Simulation summary

amorphous Al₁₃.₉Si₁₁.₁Hf₇.₅Zr₃.₂O₆₄.₃ by r²SCAN with HSE06's shift (remark: a learned potential made the glass) => calculated Tauc band gap 5.78 eV, refractive index at 633 nm 1.773
amorphous Si₂₇.₈Sr₅.₇Al₂.₁O₆₄.₄ by r²SCAN with HSE06's shift (remark: a learned potential made the glass) => calculated Tauc band gap 6.69 eV, refractive index at 633 nm 1.530
amorphous Hf41Al28La20Nb11 oxide by r²SCAN with HSE06's shift (remark: a learned potential made the glass) => calculated Tauc band gap 4.69 eV, refractive index at 633 nm 1.984
amorphous Y₂₀.₇Al₁₃.₇Zr₄.₇O₆₀.₉ by r²SCAN with HSE06's shift (remark: a learned potential made the glass) => calculated Tauc band gap 5.55 eV, refractive index at 633 nm 1.918
amorphous AsSe (atomic ratio As:Se = 42:58) by r²SCAN with HSE06's shift (remark: a learned potential made the glass; this method failed a lab check: Tauc gap, between like materials) => calculated Tauc band gap 1.60 eV
amorphous GeSeS (atomic ratio Ge:Se:S = 30:55:15) by r²SCAN with HSE06's shift (remark: a learned potential made the glass; this method failed a lab check: Tauc gap, between like materials) => calculated Tauc band gap 1.60 eV
amorphous Al₂₂.₃Si₉.₂Ca₈.₄O₆₀.₂ by r²SCAN with HSE06's shift (remark: a learned potential made the glass) => calculated Tauc band gap 6.01 eV, refractive index at 633 nm 1.634
amorphous Zr₂₃Sc₁₂.₄O₆₄.₆ by r²SCAN with HSE06's shift (remark: a learned potential made the glass) => calculated Tauc band gap 5.10 eV, refractive index at 633 nm 2.178
amorphous InSiTe (atomic ratio In:Si:Te = 19:38:43) by r²SCAN with HSE06's shift (remark: a learned potential made the glass; this method failed a lab check: Tauc gap, between like materials) => calculated Tauc band gap 0.447 eV
amorphous Zr–Hf–Y–O–N (22.5 at.% Zr, 7.4 at.% Hf, 7 at.% Y, 48.6 at.% O and 14.5 at.% N) by r²SCAN with HSE06's shift (remark: a learned potential made the glass) => calculated Tauc band gap 3.63 eV, refractive index at 633 nm 2.306
amorphous GeTeSe (atomic ratio Ge:Te:Se = 26:10:64) by r²SCAN with HSE06's shift (remark: a learned potential made the glass; this method failed a lab check: Tauc gap, between like materials) => calculated Tauc band gap 1.54 eV
amorphous Zr₂₃.₃Si₆.₇Ti₃.₃O₆₆.₇ by r²SCAN with HSE06's shift (remark: a learned potential made the glass) => calculated Tauc band gap 4.71 eV, refractive index at 633 nm 2.052
amorphous Na₁₅.₆Al₁₄.₂Si₉.₂Mg₆.₉O₅₄.₂ by r²SCAN with HSE06's shift (remark: a learned potential made the glass) => calculated Tauc band gap 5.08 eV, refractive index at 633 nm 1.554
amorphous InGeSe (atomic ratio In:Ge:Se = 5:38:57) by r²SCAN with HSE06's shift (remark: a learned potential made the glass; this method failed a lab check: Tauc gap, between like materials) => calculated Tauc band gap 1.21 eV
amorphous GeSiTeSe (atomic ratio Ge:Si:Te:Se = 34:8:51:7) by r²SCAN with HSE06's shift (remark: a learned potential made the glass; this method failed a lab check: Tauc gap, between like materials) => calculated Tauc band gap 0.620 eV
amorphous Al–Hf–O–N (36.8 at.% Al, 4.5 at.% Hf, 47.5 at.% O and 11.1 at.% N) by r²SCAN with HSE06's shift (remark: a learned potential made the glass) => calculated Tauc band gap 4.83 eV, refractive index at 633 nm 1.825
amorphous Si45Ge16Te20Se19 by r²SCAN with HSE06's shift (remark: a learned potential made the glass; this method failed a lab check: Tauc gap, between like materials) => calculated Tauc band gap 1.10 eV
amorphous Al80Si20 oxynitride with 44% N by r²SCAN with HSE06's shift (remark: a learned potential made the glass) => calculated Tauc band gap 4.64 eV, refractive index at 633 nm 1.862
amorphous Al57Bi37Ta6 oxide by r²SCAN with HSE06's shift (remark: a learned potential made the glass) => calculated Tauc band gap 3.77 eV, refractive index at 633 nm 2.017
amorphous Hf₂₃.₈Si₇.₆Nb₁.₇O₆₆.₉ by r²SCAN with HSE06's shift (remark: a learned potential made the glass) => calculated Tauc band gap 4.63 eV, refractive index at 633 nm 1.960
amorphous La₂₄.₇Si₇.₁Zr₅.₆O₆₂.₅ by r²SCAN with HSE06's shift (remark: a learned potential made the glass) => calculated Tauc band gap 5.34 eV, refractive index at 633 nm 1.986
amorphous Al–La–Ba–O–N (31.8 at.% Al, 6.7 at.% La, 6.3 at.% Ba, 37.5 at.% O and 17.7 at.% N) by r²SCAN with HSE06's shift (remark: a learned potential made the glass) => calculated Tauc band gap 4.02 eV, refractive index at 633 nm 1.921
amorphous Ta₂₃.₈La₆.₇O₆₉.₅ by r²SCAN with HSE06's shift (remark: a learned potential made the glass) => calculated Tauc band gap 4.81 eV, refractive index at 633 nm 2.081
amorphous Si–B–O–N (31.9 at.% Si, 6.5 at.% B, 37.6 at.% O and 24 at.% N) by r²SCAN with HSE06's shift (remark: a learned potential made the glass) => calculated Tauc band gap 5.02 eV, refractive index at 633 nm 1.666
amorphous Zr88Hf12 oxide by r²SCAN with HSE06's shift (remark: a learned potential made the glass) => calculated Tauc band gap 4.98 eV, refractive index at 633 nm 2.218
amorphous GeTeSe (atomic ratio Ge:Te:Se = 35:29:36) by r²SCAN with HSE06's shift (remark: a learned potential made the glass; this method failed a lab check: Tauc gap, between like materials) => calculated Tauc band gap 0.915 eV
amorphous Ta₁₂Al₁₁.₆Hf₉.₇O₆₆.₇ by r²SCAN with HSE06's shift (remark: a learned potential made the glass) => calculated Tauc band gap 4.96 eV, refractive index at 633 nm 1.964
amorphous GeSbSe (atomic ratio Ge:Sb:Se = 27:24:49) by r²SCAN with HSE06's shift (remark: a learned potential made the glass; this method failed a lab check: Tauc gap, between like materials) => calculated Tauc band gap 0.761 eV
amorphous Si–Al–O–N (29.4 at.% Si, 10.9 at.% Al, 29.3 at.% O and 30.5 at.% N) by r²SCAN with HSE06's shift (remark: a learned potential made the glass) => calculated Tauc band gap 5.20 eV, refractive index at 633 nm 1.815
amorphous Si₂₂.₅Sr₁₃.₆Ba₂.₇O₆₁.₂ by r²SCAN with HSE06's shift (remark: a learned potential made the glass) => calculated Tauc band gap 5.97 eV, refractive index at 633 nm 1.603
amorphous Sb60Te29S11 by r²SCAN with HSE06's shift (remark: a learned potential made the glass; this method failed a lab check: Tauc gap, between like materials) => calculated Tauc band gap 0.489 eV
amorphous Al₃₅.₃Ti₃.₉O₆₀.₈ by r²SCAN with HSE06's shift (remark: a learned potential made the glass) => calculated Tauc band gap 4.36 eV, refractive index at 633 nm 1.761